* Pb4HgS4Te [I4/m]: HSE06 calculated bandgap 0.0 eV
* zinc aluminate spinel: DD-r²SCANH calculated bandgap 7.5 eV
* Mn2PtAl3 [Pmmm], spins up-up-down-down: HSE06 calculated bandgap 0.0 eV
* ScFeO₃ [P4mm]: rSCAN calculated bandgap 1.8 eV
* Ga3Al5N7Sb [P3m1]: HSE06 calculated bandgap 0.0 eV
* AgTaI₆ [C2/m]: PBE0 (remark: doubtful) calculated bandgap 1.6 eV
* CaCu₂Al [R3̄m]: optB88-vdW+U calculated bandgap 0.0 eV
* C₆NH₆Br₃ [P2₁/m]: SCAN calculated bandgap 3.7 eV
* Te₂SeSO₈ [Cm], -0.8% uniaxial strain along [100]: r²SCAN calculated bandgap 3.3 eV
* Mg₂HfTiIr₂Zn₂ [P4̄m2]: HSE06 calculated bandgap 0.0 eV
* C2H5N11O2 [P-1], at 3 GPa: M05-2X calculated bandgap 6.1 eV
* La₄RhLi₃ [Pmm2], on the lattice of La4RhCu3: GGA-PBEsol calculated bandgap 0.0 eV